Relaxed structures from a DFT study of these cases:
- the reaction Ga* + NH3(g) → Ga(NH3)* at the added Ga atom (originally bonded to 6 F) on GaF3(01-12) with one added GaF3 unit
- the reaction Ga(NH3)* + 3 F* → GaF3(NH3)(g) at the added Ga atom (originally bonded to 6 F) on GaF3(01-12) with one added GaF3 unit
- the reaction Ga* + 3 F* → GaF3(g) at the added Ga atom (originally bonded to 6 F) on GaF3(01-12) with one added GaF3 unit
- the reaction Ga* + 3 F* + NH3(g) → GaF3(NH3)(g) at the added Ga atom (originally bonded to 6 F) on GaF3(01-12) with one added GaF3 unit
- the etch reaction GaF3(s) + NH3(g) → GaF3(NH3)(g) of bulk GaF3 (R-3c)
- the added Ga atom (originally bonded to 6 F) carrying 1 NH3 on GaF3(01-12) with one added GaF3 unit

They can include metastable forms and reference structures, such as a clean host or a free molecule. Learned potentials proposed many of the starting structures, and made any amorphous part.

A slab (F147Ga49H3N), relaxed in r2SCAN+rVV10 with the first 56 atoms held:
200
Lattice="14.2072 0 0 0.9766 14.1736 0 0 0 32.5" pbc="T T F"
F 6.819 0.623 6
F 13.922 0.623 6
F 3.511 4.167 6.001
F 10.614 4.166 6
F 7.306 7.71 6
F 14.411 7.71 6.001
F 3.999 11.253 6.001
F 11.103 11.253 6
F 2.131 0.551 7.268
F 9.235 0.551 7.268
F 4.355 1.89 7.332
F 11.459 1.89 7.331
F 5.927 4.095 7.269
F 13.031 4.095 7.268
F 1.047 5.433 7.332
F 8.151 5.433 7.331
F 2.62 7.638 7.269
F 9.723 7.638 7.268
F 4.843 8.977 7.332
F 11.947 8.977 7.331
F 6.415 11.182 7.269
F 13.519 11.181 7.269
F 1.536 12.52 7.332
F 8.639 12.52 7.331
Ga 0.254 0.226 7.605
Ga 7.357 0.226 7.605
Ga 4.05 3.77 7.606
Ga 11.153 3.77 7.605
Ga 0.742 7.313 7.606
Ga 7.846 7.313 7.605
Ga 4.538 10.857 7.606
Ga 11.642 10.857 7.605
Ga 3.792 0.278 8.02
Ga 10.896 0.278 8.02
Ga 0.484 3.821 8.02
Ga 7.588 3.821 8.02
Ga 4.28 7.365 8.02
Ga 11.384 7.365 8.02
Ga 0.973 10.908 8.02
Ga 8.076 10.908 8.02
F 7.137 2.047 8.249
F 14.241 2.047 8.249
F 2.252 3.317 8.225
F 9.355 3.317 8.225
F 3.829 5.591 8.25
F 10.933 5.591 8.249
F 6.048 6.86 8.226
F 13.151 6.86 8.225
F 7.626 9.134 8.249
F 14.729 9.134 8.25
F 2.74 10.403 8.226
F 9.844 10.403 8.225
F 4.318 12.678 8.249
F 11.421 12.678 8.249
F 6.536 13.947 8.225
F 13.639 13.947 8.225
F 4.571 3.443 9.465
F 11.67 3.441 9.46
F 1.236 7.011 9.498
F 8.373 6.993 9.463
F 5.074 10.535 9.458
F 12.143 10.56 9.499
F 1.752 14.065 9.462
F 8.853 14.083 9.468
F 3.411 0.878 9.709
F 10.519 0.868 9.713
F 7.209 4.425 9.708
F 14.317 4.406 9.712
F 3.924 7.971 9.709
F 11.022 7.975 9.707
F 7.72 11.518 9.712
F 14.785 11.525 9.694
F 2.957 11.518 10.812
F 5.762 0.891 10.855
F 12.87 0.873 10.857
F 1.007 2.221 10.874
F 8.111 2.249 10.877
F 2.458 4.412 10.86
F 9.558 4.433 10.854
F 4.831 5.779 10.864
F 11.91 5.783 10.856
F 6.27 7.987 10.854
F 13.377 7.977 10.933
F 1.512 9.311 10.889
F 8.61 9.342 10.869
F 10.067 11.537 10.925
F 5.297 12.876 10.875
F 12.401 12.868 10.923
Ga 0.465 0.452 11.211
Ga 7.566 0.474 11.219
Ga 4.265 4.014 11.215
Ga 11.364 4.011 11.209
Ga 8.067 7.564 11.214
Ga 4.754 11.097 11.207
Ga 0.973 7.536 11.301
Ga 11.867 11.092 11.291
Ga 1.212 11.091 11.42
Ga 4.022 0.476 11.476
Ga 11.121 0.475 11.482
Ga 0.714 3.997 11.482
Ga 7.816 4.026 11.477
Ga 4.531 7.556 11.478
Ga 11.62 7.556 11.466
Ga 8.313 11.113 11.484
F 2.214 0.045 11.827
F 9.31 0.063 11.837
F 3.733 2.301 11.84
F 10.823 2.305 11.828
F 6.01 3.598 11.831
F 13.105 3.576 11.815
F 0.411 5.81 11.843
F 7.526 5.855 11.834
F 2.742 7.089 11.802
F 9.807 7.141 11.822
F 4.225 9.391 11.828
F 11.312 9.375 11.849
F 6.499 10.694 11.825
F 13.637 10.662 11.833
F 0.932 12.914 11.842
F 8.003 12.943 11.84
F 0.081 1.051 12.997
F 7.178 1.12 12.987
F 3.893 4.648 12.985
F 10.984 4.645 12.977
F 7.73 8.211 12.988
F 4.368 11.748 12.978
F 0.716 8.101 13.095
F 11.587 11.673 13.09
F 4.553 0.138 13.24
F 11.671 0.174 13.235
F 1.242 3.587 13.224
F 8.339 3.685 13.238
F 5.108 7.218 13.217
F 12.091 7.171 13.221
F 1.831 10.792 13.155
F 8.837 10.778 13.239
F 1.59 5.881 14.337
F 3.041 8.185 14.335
F 2.443 0.994 14.424
F 9.55 1.083 14.432
F 13.367 4.568 14.399
F 8.639 5.998 14.448
F 12.414 9.493 14.441
F 5.365 9.562 14.432
F 6.762 11.705 14.43
F 4.822 2.453 14.493
F 11.961 2.453 14.478
F 6.251 4.571 14.484
F 13.928 11.739 14.473
F 9.117 13.108 14.489
F 10.069 8.107 14.625
Ga 0.643 0.73 14.697
Ga 7.754 0.727 14.676
Ga 4.444 4.264 14.684
Ga 11.572 4.251 14.663
Ga 8.245 7.792 14.689
Ga 4.971 11.336 14.655
F 2.018 13.065 14.714
Ga 1.304 7.667 14.87
Ga 1.483 11.262 14.943
Ga 12.106 11.295 14.857
Ga 4.254 0.688 15.087
Ga 11.34 0.709 15.078
Ga 0.967 4.241 15.062
Ga 8.069 4.242 15.09
Ga 11.905 7.742 15.057
Ga 4.749 7.795 15.073
Ga 8.551 11.33 15.09
F 13.703 7.27 15.272
F 0.888 9.541 15.31
F 6.107 0.281 15.387
F 13.215 0.263 15.406
F 7.601 2.397 15.45
F 2.818 3.787 15.398
F 9.924 3.797 15.356
F 4.286 5.95 15.421
F 6.607 7.328 15.365
F 8.063 9.476 15.423
F 3.294 10.885 15.367
F 10.366 10.87 15.367
F 4.788 12.993 15.434
F 11.842 13.07 15.371
F 0.512 2.384 15.458
F 11.409 5.906 15.457
F 1.769 7.473 16.589
F 3.832 1.211 16.694
F 11.008 1.271 16.695
F 0.532 4.757 16.669
F 7.749 4.834 16.698
F 4.515 8.441 16.675
F 12.668 10.968 16.685
F 8.174 11.887 16.699
F 11.753 8.24 16.764
F 1.141 11.552 16.815
H 0.722 8.266 17.513
H 13.256 8.384 17.629
Ga 14.072 10.657 17.806
N 14.146 8.755 18.015
H 14.195 8.505 19
F 13.955 11.49 19.305

A slab (F147Ga49H3N), relaxed in r2SCAN+rVV10 with the first 56 atoms held:
200
Lattice="14.2072 0 0 0.9766 14.1736 0 0 0 32.5" pbc="T T F"
F 6.819 0.623 6
F 13.922 0.623 6
F 3.511 4.167 6.001
F 10.614 4.166 6
F 7.306 7.71 6
F 14.411 7.71 6.001
F 3.999 11.253 6.001
F 11.103 11.253 6
F 2.131 0.551 7.268
F 9.235 0.551 7.268
F 4.355 1.89 7.332
F 11.459 1.89 7.331
F 5.927 4.095 7.269
F 13.031 4.095 7.268
F 1.047 5.433 7.332
F 8.151 5.433 7.331
F 2.62 7.638 7.269
F 9.723 7.638 7.268
F 4.843 8.977 7.332
F 11.947 8.977 7.331
F 6.415 11.182 7.269
F 13.519 11.181 7.269
F 1.536 12.52 7.332
F 8.639 12.52 7.331
Ga 0.254 0.226 7.605
Ga 7.357 0.226 7.605
Ga 4.05 3.77 7.606
Ga 11.153 3.77 7.605
Ga 0.742 7.313 7.606
Ga 7.846 7.313 7.605
Ga 4.538 10.857 7.606
Ga 11.642 10.857 7.605
Ga 3.792 0.278 8.02
Ga 10.896 0.278 8.02
Ga 0.484 3.821 8.02
Ga 7.588 3.821 8.02
Ga 4.28 7.365 8.02
Ga 11.384 7.365 8.02
Ga 0.973 10.908 8.02
Ga 8.076 10.908 8.02
F 7.137 2.047 8.249
F 14.241 2.047 8.249
F 2.252 3.317 8.225
F 9.355 3.317 8.225
F 3.829 5.591 8.25
F 10.933 5.591 8.249
F 6.048 6.86 8.226
F 13.151 6.86 8.225
F 7.626 9.134 8.249
F 14.729 9.134 8.25
F 2.74 10.403 8.226
F 9.844 10.403 8.225
F 4.318 12.678 8.249
F 11.421 12.678 8.249
F 6.536 13.947 8.225
F 13.639 13.947 8.225
F 4.576 3.439 9.462
F 11.666 3.452 9.465
F 1.249 6.999 9.481
F 8.371 6.999 9.47
F 5.061 10.537 9.464
F 12.146 10.555 9.49
F 1.744 14.06 9.464
F 8.851 14.088 9.467
F 3.408 0.874 9.71
F 10.517 0.878 9.709
F 7.216 4.43 9.709
F 14.317 4.397 9.712
F 3.941 7.968 9.713
F 11.027 7.971 9.708
F 7.703 11.524 9.705
F 14.799 11.497 9.711
F 5.753 0.89 10.849
F 2.944 11.502 10.844
F 12.867 0.879 10.864
F 1.001 2.202 10.875
F 8.113 2.258 10.877
F 2.463 4.396 10.859
F 9.564 4.449 10.866
F 4.844 5.772 10.86
F 11.924 5.788 10.874
F 6.287 7.996 10.886
F 13.381 7.968 10.934
F 1.518 9.304 10.904
F 8.607 9.347 10.87
F 10.055 11.539 10.9
F 5.287 12.868 10.886
F 12.395 12.877 10.911
Ga 0.456 0.436 11.22
Ga 7.558 0.485 11.217
Ga 4.271 4.007 11.212
Ga 11.368 4.019 11.221
Ga 8.082 7.567 11.228
Ga 4.742 11.088 11.22
Ga 0.987 7.517 11.268
Ga 11.857 11.1 11.268
Ga 4.015 0.469 11.477
Ga 11.113 0.486 11.478
Ga 0.717 3.976 11.478
Ga 7.822 4.034 11.478
Ga 4.545 7.545 11.484
Ga 11.627 7.563 11.472
Ga 1.204 11.075 11.467
Ga 8.299 11.124 11.47
F 2.21 0.032 11.823
F 9.301 0.069 11.83
F 3.737 2.295 11.842
F 10.812 2.319 11.827
F 6.019 3.597 11.832
F 13.105 3.567 11.815
F 0.414 5.793 11.818
F 7.53 5.861 11.845
F 2.755 7.064 11.783
F 9.821 7.134 11.818
F 4.225 9.376 11.837
F 11.304 9.382 11.836
F 6.489 10.692 11.822
F 13.617 10.654 11.833
F 0.914 12.904 11.845
F 7.992 12.954 11.83
F 0.083 0.996 13.025
F 7.152 1.142 12.979
F 3.905 4.642 12.98
F 10.999 4.672 12.998
F 0.726 8.072 13.045
F 7.841 8.214 13.03
F 4.335 11.732 12.994
F 11.552 11.695 13.054
F 4.539 0.125 13.245
F 11.658 0.21 13.228
F 1.245 3.52 13.208
F 8.36 3.7 13.243
F 5.16 7.203 13.211
F 1.777 10.824 13.231
F 8.804 10.808 13.225
F 12.011 7.203 13.263
F 1.633 5.798 14.215
F 3.094 8.173 14.255
F 2.408 0.909 14.433
F 9.517 1.138 14.38
F 13.388 4.565 14.355
F 8.698 6.027 14.429
F 12.362 9.502 14.418
F 5.351 9.562 14.445
F 6.703 11.712 14.416
F 4.81 2.438 14.482
F 11.943 2.497 14.495
F 6.266 4.561 14.473
F 13.883 11.711 14.464
F 9.077 13.144 14.484
Ga 0.604 0.677 14.741
Ga 7.731 0.765 14.672
Ga 4.456 4.249 14.677
Ga 11.601 4.308 14.686
Ga 4.907 11.322 14.68
Ga 1.378 7.578 14.763
Ga 8.305 7.802 14.751
Ga 12.042 11.35 14.822
Ga 0.983 4.204 15.03
F 1.926 13.018 14.953
Ga 4.229 0.67 15.087
Ga 11.291 0.759 15.07
Ga 8.087 4.269 15.081
Ga 4.777 7.78 15.063
Ga 12.038 7.776 15.115
F 10.144 8.074 15.078
Ga 1.38 11.184 15.082
Ga 8.489 11.371 15.071
F 13.778 7.153 15.165
F 0.861 9.384 15.247
F 10.298 10.895 15.305
F 11.761 13.129 15.309
F 6.091 0.307 15.392
F 13.142 0.298 15.422
F 2.83 3.775 15.4
F 9.951 3.883 15.385
F 4.319 5.937 15.411
F 6.641 7.329 15.371
F 8.049 9.499 15.405
F 3.235 10.856 15.422
F 0.523 2.358 15.462
F 7.608 2.43 15.466
F 4.758 12.976 15.463
F 11.532 5.958 15.566
F 1.96 7.231 16.416
F 0.515 4.754 16.619
F 12.528 11.038 16.599
F 3.816 1.214 16.689
F 10.909 1.321 16.677
F 7.767 4.897 16.675
F 4.517 8.427 16.663
F 8.1 11.898 16.686
F 12.417 8.498 16.831
F 0.844 11.159 16.895
H 1.234 8.051 17.507
Ga 13.62 9.924 17.583
N 0.698 8.601 18.217
H 14.401 7.939 18.802
H 1.368 9.077 18.817
F 13.073 10.434 19.155

A slab (F147Ga49H3N), relaxed in r2SCAN+rVV10 with the first 56 atoms held:
200
Lattice="14.2072 0 0 0.9766 14.1736 0 0 0 32.5" pbc="T T F"
F 6.819 0.623 6
F 13.922 0.623 6
F 3.511 4.167 6.001
F 10.614 4.166 6
F 7.306 7.71 6
F 14.411 7.71 6.001
F 3.999 11.253 6.001
F 11.103 11.253 6
F 2.131 0.551 7.268
F 9.235 0.551 7.268
F 4.355 1.89 7.332
F 11.459 1.89 7.331
F 5.927 4.095 7.269
F 13.031 4.095 7.268
F 1.047 5.433 7.332
F 8.151 5.433 7.331
F 2.62 7.638 7.269
F 9.723 7.638 7.268
F 4.843 8.977 7.332
F 11.947 8.977 7.331
F 6.415 11.182 7.269
F 13.519 11.181 7.269
F 1.536 12.52 7.332
F 8.639 12.52 7.331
Ga 0.254 0.226 7.605
Ga 7.357 0.226 7.605
Ga 4.05 3.77 7.606
Ga 11.153 3.77 7.605
Ga 0.742 7.313 7.606
Ga 7.846 7.313 7.605
Ga 4.538 10.857 7.606
Ga 11.642 10.857 7.605
Ga 3.792 0.278 8.02
Ga 10.896 0.278 8.02
Ga 0.484 3.821 8.02
Ga 7.588 3.821 8.02
Ga 4.28 7.365 8.02
Ga 11.384 7.365 8.02
Ga 0.973 10.908 8.02
Ga 8.076 10.908 8.02
F 7.137 2.047 8.249
F 14.241 2.047 8.249
F 2.252 3.317 8.225
F 9.355 3.317 8.225
F 3.829 5.591 8.25
F 10.933 5.591 8.249
F 6.048 6.86 8.226
F 13.151 6.86 8.225
F 7.626 9.134 8.249
F 14.729 9.134 8.25
F 2.74 10.403 8.226
F 9.844 10.403 8.225
F 4.318 12.678 8.249
F 11.421 12.678 8.249
F 6.536 13.947 8.225
F 13.639 13.947 8.225
F 4.576 3.439 9.463
F 11.666 3.452 9.465
F 1.249 6.999 9.481
F 8.37 6.999 9.47
F 5.061 10.537 9.464
F 12.146 10.556 9.489
F 1.744 14.06 9.464
F 8.851 14.088 9.467
F 3.408 0.875 9.709
F 10.517 0.878 9.709
F 7.216 4.43 9.709
F 14.318 4.398 9.712
F 3.941 7.969 9.713
F 11.027 7.972 9.708
F 7.703 11.523 9.705
F 14.799 11.498 9.71
F 5.753 0.891 10.849
F 2.944 11.503 10.843
F 12.867 0.879 10.864
F 1.001 2.203 10.875
F 8.114 2.258 10.877
F 2.463 4.397 10.859
F 9.564 4.449 10.865
F 4.845 5.773 10.86
F 11.924 5.788 10.874
F 6.287 7.996 10.886
F 13.381 7.968 10.935
F 1.518 9.304 10.901
F 8.607 9.347 10.87
F 10.055 11.539 10.899
F 5.288 12.868 10.886
F 12.395 12.877 10.911
Ga 0.456 0.437 11.219
Ga 7.559 0.485 11.217
Ga 4.272 4.008 11.212
Ga 11.368 4.019 11.221
Ga 8.082 7.568 11.228
Ga 4.742 11.088 11.219
Ga 0.987 7.517 11.267
Ga 11.857 11.1 11.268
Ga 4.015 0.469 11.477
Ga 11.113 0.486 11.478
Ga 0.717 3.977 11.478
Ga 7.822 4.034 11.478
Ga 4.545 7.546 11.484
Ga 11.626 7.563 11.472
Ga 1.204 11.075 11.465
Ga 8.299 11.124 11.47
F 2.21 0.033 11.822
F 9.301 0.069 11.83
F 3.737 2.295 11.842
F 10.812 2.319 11.827
F 6.019 3.597 11.832
F 13.105 3.567 11.814
F 0.415 5.794 11.818
F 7.53 5.861 11.845
F 2.755 7.065 11.783
F 9.82 7.133 11.817
F 4.224 9.377 11.837
F 11.304 9.382 11.836
F 6.489 10.692 11.821
F 13.616 10.654 11.832
F 0.915 12.904 11.845
F 7.993 12.955 11.831
F 0.083 0.997 13.024
F 7.153 1.142 12.979
F 3.906 4.643 12.981
F 10.998 4.671 12.998
F 0.728 8.074 13.045
F 7.841 8.213 13.03
F 4.334 11.733 12.993
F 11.55 11.694 13.054
F 4.54 0.127 13.245
F 11.658 0.211 13.228
F 1.246 3.52 13.207
F 8.361 3.699 13.242
F 5.16 7.204 13.211
F 1.777 10.822 13.23
F 8.805 10.808 13.225
F 12.006 7.204 13.264
F 1.634 5.798 14.212
F 3.094 8.171 14.257
F 2.409 0.91 14.433
F 9.518 1.138 14.379
F 13.388 4.565 14.351
F 8.698 6.027 14.427
F 12.358 9.501 14.418
F 5.352 9.564 14.443
F 6.703 11.714 14.409
F 4.811 2.441 14.485
F 11.944 2.497 14.499
F 6.267 4.563 14.472
F 13.882 11.709 14.46
F 9.077 13.144 14.489
Ga 0.604 0.678 14.74
Ga 7.732 0.766 14.672
Ga 4.457 4.252 14.678
Ga 11.603 4.308 14.686
Ga 4.908 11.323 14.679
Ga 1.377 7.578 14.762
Ga 8.306 7.801 14.752
Ga 12.041 11.349 14.822
F 1.926 13.018 14.947
Ga 0.984 4.205 15.029
Ga 4.23 0.671 15.088
Ga 11.291 0.758 15.071
Ga 8.088 4.269 15.081
Ga 4.778 7.783 15.063
Ga 12.039 7.775 15.116
F 10.144 8.073 15.086
Ga 1.38 11.185 15.078
Ga 8.487 11.371 15.07
F 13.777 7.15 15.157
F 0.862 9.384 15.25
F 10.296 10.898 15.309
F 11.762 13.128 15.307
F 6.091 0.308 15.393
F 13.143 0.298 15.422
F 2.831 3.778 15.401
F 9.952 3.883 15.384
F 4.321 5.939 15.414
F 6.641 7.331 15.375
F 8.048 9.499 15.403
F 3.235 10.859 15.419
F 0.524 2.358 15.461
F 7.608 2.431 15.465
F 4.76 12.977 15.464
F 11.533 5.957 15.568
F 1.952 7.224 16.417
F 0.511 4.753 16.616
F 12.531 11.037 16.597
F 3.816 1.213 16.69
F 10.905 1.315 16.679
F 7.77 4.897 16.675
F 4.512 8.44 16.66
F 8.083 11.887 16.686
F 12.432 8.496 16.831
F 0.846 11.167 16.891
H 1.224 8.039 17.511
Ga 13.625 9.925 17.582
N 0.733 8.633 18.219
H 1.445 9.139 18.74
H 14.47 8.018 18.879
F 13.065 10.427 19.152

A slab (F147Ga49H3N), relaxed in r2SCAN+rVV10 with the first 56 atoms held:
200
Lattice="14.2072 0 0 0.9766 14.1736 0 0 0 32.5" pbc="T T F"
F 6.819 0.623 6
F 13.922 0.623 6
F 3.511 4.167 6.001
F 10.614 4.166 6
F 7.306 7.71 6
F 14.411 7.71 6.001
F 3.999 11.253 6.001
F 11.103 11.253 6
F 2.131 0.551 7.268
F 9.235 0.551 7.268
F 4.355 1.89 7.332
F 11.459 1.89 7.331
F 5.927 4.095 7.269
F 13.031 4.095 7.268
F 1.047 5.433 7.332
F 8.151 5.433 7.331
F 2.62 7.638 7.269
F 9.723 7.638 7.268
F 4.843 8.977 7.332
F 11.947 8.977 7.331
F 6.415 11.182 7.269
F 13.519 11.181 7.269
F 1.536 12.52 7.332
F 8.639 12.52 7.331
Ga 0.254 0.226 7.605
Ga 7.357 0.226 7.605
Ga 4.05 3.77 7.606
Ga 11.153 3.77 7.605
Ga 0.742 7.313 7.606
Ga 7.846 7.313 7.605
Ga 4.538 10.857 7.606
Ga 11.642 10.857 7.605
Ga 3.792 0.278 8.02
Ga 10.896 0.278 8.02
Ga 0.484 3.821 8.02
Ga 7.588 3.821 8.02
Ga 4.28 7.365 8.02
Ga 11.384 7.365 8.02
Ga 0.973 10.908 8.02
Ga 8.076 10.908 8.02
F 7.137 2.047 8.249
F 14.241 2.047 8.249
F 2.252 3.317 8.225
F 9.355 3.317 8.225
F 3.829 5.591 8.25
F 10.933 5.591 8.249
F 6.048 6.86 8.226
F 13.151 6.86 8.225
F 7.626 9.134 8.249
F 14.729 9.134 8.25
F 2.74 10.403 8.226
F 9.844 10.403 8.225
F 4.318 12.678 8.249
F 11.421 12.678 8.249
F 6.536 13.947 8.225
F 13.639 13.947 8.225
F 11.671 3.431 9.459
F 4.565 3.45 9.471
F 1.246 7.003 9.485
F 8.36 6.987 9.458
F 5.085 10.532 9.452
F 12.137 10.573 9.516
F 1.753 14.085 9.466
F 8.852 14.082 9.471
F 3.414 0.885 9.709
F 10.53 0.855 9.721
F 7.205 4.416 9.711
F 14.317 4.393 9.717
F 3.905 7.973 9.705
F 10.998 7.983 9.692
F 7.741 11.51 9.719
F 14.78 11.536 9.687
F 11.9 5.768 10.83
F 6.247 7.975 10.843
F 2.973 11.534 10.774
F 5.767 0.895 10.864
F 12.872 0.894 10.879
F 1.02 2.237 10.91
F 8.107 2.243 10.887
F 2.453 4.418 10.877
F 9.552 4.418 10.854
F 4.813 5.786 10.881
F 13.363 7.97 10.87
F 1.513 9.318 10.899
F 8.609 9.331 10.882
F 5.311 12.887 10.856
F 12.412 12.864 10.945
F 10.079 11.533 10.962
Ga 0.467 0.468 11.22
Ga 7.57 0.464 11.226
Ga 4.259 4.017 11.224
Ga 11.36 4 11.205
Ga 8.05 7.557 11.206
Ga 4.765 11.108 11.195
Ga 0.954 7.538 11.269
Ga 11.881 11.088 11.331
Ga 11.609 7.545 11.433
Ga 1.225 11.115 11.399
Ga 4.024 0.479 11.475
Ga 11.127 0.465 11.501
Ga 0.709 4.007 11.502
Ga 7.811 4.018 11.482
Ga 4.507 7.569 11.474
Ga 8.325 11.103 11.501
F 2.218 0.046 11.83
F 9.313 0.057 11.845
F 3.729 2.304 11.845
F 10.823 2.296 11.836
F 6.002 3.601 11.84
F 13.102 3.582 11.837
F 7.516 5.846 11.837
F 14.606 5.813 11.83
F 2.719 7.111 11.812
F 9.796 7.114 11.78
F 4.222 9.407 11.826
F 11.316 9.357 11.835
F 6.509 10.688 11.82
F 13.662 10.657 11.839
F 0.919 12.939 11.82
F 8.007 12.934 11.851
F 0.098 1.076 13.017
F 7.191 1.103 12.997
F 3.877 4.648 13.002
F 10.977 4.633 12.97
F 7.64 8.188 12.968
F 4.43 11.773 12.96
F 0.63 8.018 13.056
F 1.925 10.929 13.102
F 11.628 11.655 13.135
F 4.553 0.155 13.241
F 8.328 3.689 13.249
F 12.137 7.116 13.164
F 5.014 7.234 13.24
F 11.666 0.157 13.261
F 1.224 3.705 13.282
F 8.849 10.751 13.259
F 10.001 8.101 14.268
F 12.347 9.458 14.322
F 2.454 1.065 14.429
F 5.352 9.538 14.445
F 13.952 11.881 14.416
F 9.559 1.032 14.473
F 11.948 2.437 14.481
F 4.811 2.465 14.524
F 6.237 4.58 14.493
F 13.344 4.581 14.492
F 8.614 5.985 14.511
F 2.932 8.184 14.484
F 6.794 11.652 14.478
F 9.129 13.075 14.505
F 1.515 6.026 14.602
Ga 4.995 11.333 14.645
Ga 7.759 0.692 14.686
Ga 0.659 0.785 14.723
Ga 11.538 4.223 14.66
Ga 4.43 4.269 14.701
Ga 8.216 7.785 14.655
F 0.689 9.653 14.85
F 2.068 13.137 14.779
Ga 1.14 7.83 14.888
Ga 11.763 7.754 14.931
Ga 12.212 11.244 14.917
Ga 1.493 11.345 14.895
Ga 4.255 0.685 15.093
Ga 11.354 0.664 15.113
Ga 8.043 4.216 15.112
Ga 0.935 4.285 15.149
Ga 4.719 7.8 15.093
Ga 8.616 11.293 15.119
F 3.309 10.88 15.285
F 6.105 0.258 15.384
F 13.239 0.305 15.429
F 7.588 2.367 15.442
F 2.789 3.832 15.425
F 9.9 3.772 15.369
F 4.271 5.95 15.449
F 11.345 5.909 15.384
F 6.578 7.339 15.36
F 13.575 7.384 15.39
F 10.439 10.868 15.409
F 4.798 12.995 15.415
F 0.513 2.432 15.51
F 8.134 9.432 15.46
F 11.918 13.014 15.477
F 11.213 8.235 16.556
F 12.966 10.597 16.578
F 3.84 1.196 16.705
F 11.022 1.276 16.712
F 7.711 4.758 16.733
F 1.342 8.359 16.742
F 4.447 8.398 16.706
F 1.22 11.232 16.717
F 8.215 11.839 16.725
F 0.526 4.832 16.764
Ga 14.447 9.76 17.516
H 12.378 8.25 17.735
H 13.75 7.414 18.151
N 13.283 8.315 18.227
F 14.906 10.337 19.096
H 13.13 8.513 19.211
